## Ca₄AsPO (space group I4mm), m/n superlattice, m = 1, n = 1
MACE-MPA-0 (machine-learned potential) results
Debye temperature from elastic constants: 417.5 K

## MgSiS₃, two-dimensional (2D) nanosheet
r²SCAN results
average DOS within approximately ±0.2 eV of the Fermi level: 0.318 states/eV per atom

## germanium carbide, two-dimensional (2D) nanosheet, bilayer, one layer rotated by 180°, C directly above Ge
HSE results
computed minimum vertical band gap: 2.923 eV

## Sc₂ZrAs₂SeS (space group Pmm2), m/n superlattice, m = 2, n = 2
MACE-MPA-0 (machine-learned potential) results
volume per atom: 22.0 Å³ per atom

## Al₃Au (space group I4/mmm)
GGA-PBEsol results
volume per atom: 16.3 Å³ per atom

## ordered Na₀.₅Li₀.₅Se (space group P6₃/mmc)
GGA-PBEsol results
ΔHf: -0.81 eV atom⁻¹

## K₂PtS₂ (space group Immm)
GGA-PBE results
remark: doubtful
harmonic mean of the directional hole effective masses: 1.755 m_e

## In₂GaAlSb₂As₂ (space group P1), m/n superlattice, m = 2, n = 2
GGA-PBE results
volume per atom: 29.7 Å³ per atom